crystal, space group, system, theory, workfunction [eV]
Mn2RuSi, #216, "(100)-oriented surface, outermost layer MnRu, subsurface MnSi", DFT (r2SCAN), 4.2
Sc3ZrO6, P21/m, "(30-1) surface, ending in O over 2 O, O and 2 O", DFT (r2SCAN), 3.2
FeTa3S6, #182, "(10-11)-oriented surface, outermost layer S, subsurface Ta, S, S, Ta, S, S, Ta, S and Fe", DFT (r2SCAN), 4.6
Ce5AgSn3, #193, "(10-11)-oriented surface, outermost layer Ce, subsurface Ag", DFT (r2SCAN), 2.9